With HSE06-D3(BJ)//r2SCAN+rVV10 with a CCSD(T) cluster correction, we obtain for the reaction Cl* + H* → HCl(g) (recombinative desorption) at the two atoms of one dimer (Si-Cl and Sn-H) on otherwise H-covered Si(001)-2×1 (2.36 nm² cell) (remark: r2SCAN+rVV10 missed its lab check on barriers) a barrier height of 2.15 eV, a barrier for the back reaction of the adsorbed products of 0.14 eV and an Ea,overall incl. desorption (largest energy increase from any state to a later one) of 2.27 eV.
With PBEsol on r2SCAN+rVV10 geometries, we obtain for a shorted MIM capacitor with a wurtzite Ga₀.₆₇Sc₀.₃₃N(0001) dielectric and Pt(111) electrodes (MFM stack with abrupt interfaces, single-domain FE of 8 cation layers, lower-fraction cation in ordered zigzag chains, FCC platinum strained to the FE lattice) (remark: the same calculation in HSE06 missed its lab check) an n-type Schottky barrier with polarisation pointing away from the interface of 1.82 eV, a Φn (P pointing toward the interface) of 2.08 eV, a hole barrier height for polarization directed away from the interface of 1.23 eV and a p-type Schottky barrier with polarisation pointing towards the interface of 0.97 eV.